## the product complex of the gas-phase silylation Ta((CH3)3CN)(N(CH3)2)3 + SiH2Cl2 → Ta((CH3)3CN)(N(CH3)2)2(SiHCl2) + HN(CH3)2, singlet
ωB97X-D3(BJ) results
interatomic distance R(Ta-N) for the bond cleaved during the reaction: 2.36 Å
MBO(Ta–N) for the bond broken during the reaction: 0.39
interatomic distance R(H-Si) for the bond cleaved during the reaction: 2.85 Å
MBO(H–Si) for the bond broken during the reaction: 0.00
separation of the tantalum and silicon atoms between which the reaction forms a bond: 2.62 Å
MBO(Ta–Si) for the bond formed during the reaction: 0.88

## the product complex of the gas-phase protolysis Ta((CH3)3CN)(N(CH3)2)3 + (CH3)2NNH2 → Ta(CH3N(CH3)NH)((CH3)3CN)(N(CH3)2)2 + HN(CH3)2, singlet
ωB97X-D3(BJ) results
interatomic distance R(Ta-N) for the bond cleaved during the reaction: 2.35 Å
MBO(Ta–N) for the bond broken during the reaction: 0.40
interatomic distance R(H-N) for the bond cleaved during the reaction: 2.29 Å
MBO(H–N) for the bond broken during the reaction: 0.00
separation of the tantalum and nitrogen atoms between which the reaction forms a bond: 2.11 Å
MBO(Ta–N) for the bond formed during the reaction: 0.92

## the gas-phase silylation Ta(N(CH3)2)5 + SiH2Cl2 → Ta(N(CH3)2)4(SiHCl2) + HN(CH3)2
ωB97X-D3(BJ) results
length of the first reactant's tantalum–nitrogen bond undergoing reaction: 2.02 Å
Mayer bond index for the Ta-N bond that reacts in the first reactant: 1.10
Hirshfeld charge q_Ta in reactant 1: 0.73 e
second reactant's reacting H–Si bond length: 1.47 Å
H–Si Mayer bond order in the second reactant (reacting bond): 0.94

## the gas-phase protolysis TaI5 + HN(CH3)2 → Ta(N(CH3)2)I4 + HI
ωB97X-D3(BJ) results
length of the newly formed Ta–N bond in the first product: 1.90 Å
first-product Mayer bond order for the newly created Ta–N bond: 1.38
Hirshfeld atomic charge of tantalum in product 1: 0.45 e
new H–I bond length in the second product: 1.61 Å
BO_Mayer(H–I) of the new bond in product 2: 0.99